* Sr$_{2}$Pd$_{3}$CuSi$_{2}$ (P3m1, trigonal): DFT-r2SCAN bulk modulus B$_{0}$ 74 GPa
* YCr$_{6}$Si$_{6}$ (Amm2, orthorhombic): DFT-r2SCAN bulk modulus B$_{0}$ 89 GPa
* monoclinic Ag$_{2}$CO$_{3}$: DFT-r2SCAN bulk modulus B$_{0}$ 65 GPa
* Sr$_{2}$Cu$_{4}$Ge$_{3}$Sb (P$\bar{4}$m2, tetragonal): DFT-r2SCAN bulk modulus B$_{0}$ 76 GPa
* Na4(AsO4)(OH) (Pnma): DFT-r2SCAN bulk modulus B$_{0}$ 51 GPa
* WNiRhIr (I$\bar{4}$m2, tetragonal): DFT-r2SCAN bulk modulus B$_{0}$ 317 GPa
* Zr$_{4}$GaC$_{2}$ (Cmcm, orthorhombic): DFT-r2SCAN bulk modulus B$_{0}$ 159 GPa
* YZrRu$_{2}$ (P4/mmm, tetragonal): DFT-r2SCAN bulk modulus B$_{0}$ 153 GPa
* Ca$_{2}$Pt$_{4}$CuAl$_{3}$ (P$\bar{4}$m2, tetragonal): DFT-r2SCAN bulk modulus B$_{0}$ 120 GPa
* MgMnO$_{2}$ (P2$_{1}$/m, monoclinic): r²SCAN+U bulk modulus B$_{0}$ 162 GPa
* AgNiF$_{4}$ (P2$_{1}$/c, monoclinic): r²SCAN+U bulk modulus B$_{0}$ 97 GPa
* Sc$_{4}$Sn$_{2}$N (I4/mmm, tetragonal): DFT-r2SCAN bulk modulus B$_{0}$ 89 GPa
* SrIn(BO$_{3}$)$_{2}$ (R$\bar{3}$, rhombohedral): DFT-r2SCAN bulk modulus B$_{0}$ 101 GPa
* Bi$_{2}$MgO$_{6}$ (P4$_{2}$/mnm, tetragonal): DFT-r2SCAN bulk modulus B$_{0}$ 142 GPa
* marcasite-type OsTe$_{2}$: DFT-r2SCAN bulk modulus B$_{0}$ 130 GPa
* NaUI6 (C2): r²SCAN+U bulk modulus B$_{0}$ 7 GPa
* Gd2RuB6 (Pbam): DFT-r2SCAN bulk modulus B$_{0}$ 199 GPa
* AlPS4 (I222): r²SCAN+rVV10 bulk modulus B$_{0}$ 17 GPa
* Y2Ni4ZnAs3 (P-4m2): DFT-r2SCAN bulk modulus B$_{0}$ 136 GPa
* Y$_{3}$MgRuIr$_{2}$Zn$_{2}$ (Amm2, orthorhombic): DFT-r2SCAN bulk modulus B$_{0}$ 109 GPa
* ScTa2B6 (P6/mmm): DFT-r2SCAN bulk modulus B$_{0}$ 279 GPa
* NbWMo$_{6}$ (P4/mmm, tetragonal): DFT-r2SCAN bulk modulus B$_{0}$ 265 GPa
* Mn$_{2}$CrGeS$_{6}$ (R3, rhombohedral): DFT-r2SCAN bulk modulus B$_{0}$ 83 GPa
* La$_{3}$Si$_{5}$ (P$\bar{6}$2c, hexagonal): DFT-r2SCAN bulk modulus B$_{0}$ 77 GPa